Calculated properties

HSE06 on r2SCAN geometries run on amorphous InGaZnO4 (cooled at 270 K/ps), In atom (neighbours O at 2.08, 2.08, 2.29 and 2.38 Å; nearest metal Ga at 3.19 Å; 2.04 Å from the defect) with the most spin in its sphere at an O vacancy (charge +1; the missing O was bonded to 2 In and 1 Ga; nearest metals In at 2.0 Å, In at 2.1 Å, Ga at 2.3 Å, Ga at 3.5 Å and In at 3.8 Å) (remark: a learned potential made the glass; this form is never the stable one in HSE06) finished: spin-up minus spin-down s-electron count in the atomic PAW sphere = 0.163 electrons, p-electron spin moment of the atom within its PAW sphere = 0.080 electrons, d component of the site-projected spin magnetisation (PAW sphere) = 0.006 electrons
r2SCAN+rVV10 run on Ca-doped polar orthorhombic HfO2 (Pca2₁) with Ca on 3.12% of cation sites and charge-compensating vacancies on 1.56% of O sites, (111) film, in-plane biaxial strain -2%, a single quasi-random Hf31CaO63 configuration finished: average Bader charge of Ca = 1.57 e, average Bader charge of Hf = 2.72 e, average Bader charge of O = -1.36 e